Simulation summary

According to PBEsol, a neutral Co-on-Sb antisite defect in rhombohedral titanium cobalt antimonide (TiCoSb) (space group R3m) ((111) biaxial strain ε = -2% (indexed on the ordered crystal's axes), 24 atoms per cell) has an average outward relaxation of the first-neighbor shell around the defect of -0.095 Å and a maximum change in position of a host atom of 0.134 Å. At the PBE level, orthorhombic ScZr₃N (space group Cmcm) (remark: doubtful: the average over energy may be far from the value at the Fermi level itself, and can even change the other way) shows a density of states within about 0.4 eV of the Fermi energy of 0.734 states/eV per atom. At the r2SCAN+D3(BJ) level, monoclinic Na₃BSeS₂ (space group C2/c) shows an effective mass of electrons of 1.36 mₑ. At the PBE level, the rhombohedral SnGeSeTe(112̄0) surface (space group R3m) (film thickness 14.9 Å) (remark: doubtful: the k-points may have missed a band edge, or a crossing of bands) shows a calculated electronic band gap of 0.59 eV.